Calculated properties

r2SCAN+SOC run on ZnInGeAs₃ (Cm, monoclinic), Ga substitutional on Zn, on 1 of 6 sublattice sites finished: near-Fermi-level density of states (DOS, window half-width ≈ 0.4 eV) = 0.078 states/eV per atom
DFT (PBEsol) run on HfWSi (Pnma, orthorhombic), Ga substitutional on W, on 1 of 8 sublattice sites finished: near-Fermi-level density of states (DOS, window half-width ≈ 0.4 eV) = 0.406 states/eV per atom
DFT (LDA) run on Y₄CNSe₂ (P2/m, monoclinic), S substitutional on N, on 1 of 4 sublattice sites finished: near-Fermi-level density of states (DOS, window half-width ≈ 0.4 eV) = 0.275 states/eV per atom
DFT (PBEsol) run on HfPdIn₂ (P4/mmm, tetragonal) finished: near-Fermi-level density of states (DOS, window half-width ≈ 0.4 eV) = 0.421 states/eV per atom
DFT (PBEsol) run on AlFe₉Si₆ (C2/m, monoclinic), distant dopant pair finished: near-Fermi-level density of states (DOS, window half-width ≈ 0.4 eV) = 0.800 states/eV per atom, spin polarization ratio near the Fermi energy = -23.07 %, maximum spin magnetic moment on a single atom = 1.914 Bohr magnetons
hybrid DFT (HSE06) run on Sr₂Cu₃Ga₄Ge (P-4m2, tetragonal), Si substitutional on Ga (site 1 of 3), 6.25% Si doping finished: near-Fermi-level density of states (DOS, window half-width ≈ 0.4 eV) = 0.314 states/eV per atom
HSE06+D3(BJ) run on TaPtTe₅ (P2₁/m, monoclinic), neutral native Ta interstitial, periodic cell with 28 atoms finished: near-Fermi-level density of states (DOS, window half-width ≈ 0.4 eV) = 0.246 states/eV per atom
DFT (PBEsol) run on Pd₁₂CuSn₆ (R-3, rhombohedral), neutral missing Sn atom, periodic cell with 38 atoms finished: near-Fermi-level density of states (DOS, window half-width ≈ 0.4 eV) = 0.385 states/eV per atom
DFT (r2SCAN) run on Sn2Si5 (P1), P substituting for Si (site 7 of 10), 1 in 20 finished: near-Fermi-level density of states (DOS, window half-width ≈ 0.4 eV) = 0.184 states/eV per atom
v2-sregTM run on Ta₂Te₃, Cl substitutional on Te (site 2 of 3) in a sheet, on 1 of 18 sublattice sites finished: near-Fermi-level density of states (DOS, window half-width ≈ 0.4 eV) = 0.422 states/eV per atom
AM05 run on CaMg₂Hf₉N₃ (P-3m1, trigonal) finished: near-Fermi-level density of states (DOS, window half-width ≈ 0.4 eV) = 0.611 states/eV per atom
hybrid DFT (HSE06) run on L12 CoPt₃, Pb substitutional on Pt, on 1 of 24 sublattice sites finished: near-Fermi-level density of states (DOS, window half-width ≈ 0.4 eV) = 0.494 states/eV per atom, spin polarization ratio near the Fermi energy = -4.66 %, total spin magnetic moment of the cell = 25.83 Bohr magnetons, maximum spin magnetic moment on a single atom = 2.519 Bohr magnetons
DFT (PBEsol) run on PdAu2Zn2 (R-3m), neutral Pd vacancy, 35-atom cell finished: near-Fermi-level density of states (DOS, window half-width ≈ 0.4 eV) = 0.257 states/eV per atom
hybrid DFT (HSE06) run on TaIr₃Al₂ (P4/mmm, tetragonal), Ni substitutional on Al, on 1 of 8 sublattice sites finished: near-Fermi-level density of states (DOS, window half-width ≈ 0.4 eV) = 0.286 states/eV per atom, spin polarization ratio near the Fermi energy = 0.60 %, maximum spin magnetic moment on a single atom = 1.273 Bohr magnetons
TASK run on RhAl5 (I4/mcm), Cd substituting for Al (2-fold site), 1 in 20 finished: near-Fermi-level density of states (DOS, window half-width ≈ 0.4 eV) = 0.275 states/eV per atom
DFT (r2SCAN) run on BaNb₄O₆ (P4/mmm, tetragonal), B substitutional on O (6-fold site), on 1 of 24 sublattice sites finished: near-Fermi-level density of states (DOS, window half-width ≈ 0.4 eV) = 0.234 states/eV per atom
r2SCAN+SOC run on Ca2TiIr3 (P63/mmc), neutral Ca-on-Ir antisite, 36-atom cell finished: near-Fermi-level density of states (DOS, window half-width ≈ 0.4 eV) = 0.623 states/eV per atom
hybrid DFT (HSE06) run on Sc₅Rh₂Au (Fmmm, orthorhombic), neutral native Au interstitial, periodic cell with 32 atoms finished: near-Fermi-level density of states (DOS, window half-width ≈ 0.4 eV) = 0.599 states/eV per atom
r2SCAN+D3(BJ) run on Sc3GaCN (P-3m1), Cd substituting for Ga, 1 in 6 finished: near-Fermi-level density of states (DOS, window half-width ≈ 0.4 eV) = 0.521 states/eV per atom
DFT (LDA) run on Zr₃TiN₄ (Cmmm, orthorhombic), neutral missing N atom (next to 1 Ti and 5 Zr), periodic cell with 32 atoms finished: near-Fermi-level density of states (DOS, window half-width ≈ 0.4 eV) = 0.375 states/eV per atom
r2SCAN+SOC run on NiAs-type TiSe (P63/mmc), Pt substituting for Ti, 1 in 18 finished: near-Fermi-level density of states (DOS, window half-width ≈ 0.4 eV) = 0.721 states/eV per atom
DFT (LDA) run on WSi₂C₃ (P3m1, trigonal), neutral missing C atom (next to 4 Si), periodic cell with 24 atoms finished: near-Fermi-level density of states (DOS, window half-width ≈ 0.4 eV) = 0.331 states/eV per atom
HISS run on Mo3VS4Se4 (Imm2), W substituting for Mo (next to 4 S and 2 Se), 1 in 6 finished: near-Fermi-level density of states (DOS, window half-width ≈ 0.4 eV) = 0.191 states/eV per atom
WC run on Pd₅CuAs (P4/mmm, tetragonal), neutral Pd antisite on the Cu site, periodic cell with 28 atoms finished: near-Fermi-level density of states (DOS, window half-width ≈ 0.4 eV) = 0.638 states/eV per atom
MGGAC run on La₆Bi₃SbTe₂ (C2/m, monoclinic) finished: near-Fermi-level density of states (DOS, window half-width ≈ 0.4 eV) = 0.375 states/eV per atom
DFT (PBEsol) run on RhCoHgGa (F-43m) finished: near-Fermi-level density of states (DOS, window half-width ≈ 0.4 eV) = 0.881 states/eV per atom, spin polarization ratio near the Fermi energy = -18.51 %, maximum spin magnetic moment on a single atom = 0.245 Bohr magnetons
DFT (LDA) run on V₄CuAgGa₂ (Pm, monoclinic) finished: near-Fermi-level density of states (DOS, window half-width ≈ 0.4 eV) = 0.743 states/eV per atom
optB86b-vdW run on TiRh3 (Pm-3m), Cr substituting for Ti, 1 in 8 finished: near-Fermi-level density of states (DOS, window half-width ≈ 0.4 eV) = 0.857 states/eV per atom
N12 run on CeNiB4 (I4/mmm) finished: near-Fermi-level density of states (DOS, window half-width ≈ 0.4 eV) = 1.175 states/eV per atom
PBEsol+SOC run on Rh6NiAl5 (Cmmm) finished: near-Fermi-level density of states (DOS, window half-width ≈ 0.4 eV) = 0.541 states/eV per atom, maximum spin magnetic moment on a single atom = 0.502 Bohr magnetons, maximum absolute m_orb over all atomic sites = 0.060 Bohr magnetons
DFT (r2SCAN) run on D019 Ti₃Sn (P6₃/mmc, hexagonal), Ni substitutional on Sn, on 1 of 6 sublattice sites finished: near-Fermi-level density of states (DOS, window half-width ≈ 0.4 eV) = 1.130 states/eV per atom
hybrid DFT (HSE06) run on RuIr2Co (I-4m2), neutral Ir vacancy (site 1 of 2), 32-atom cell finished: near-Fermi-level density of states (DOS, window half-width ≈ 0.4 eV) = 0.595 states/eV per atom, spin polarization ratio near the Fermi energy = -8.94 %, total spin magnetic moment of the cell = 29.49 Bohr magnetons, maximum spin magnetic moment on a single atom = 2.295 Bohr magnetons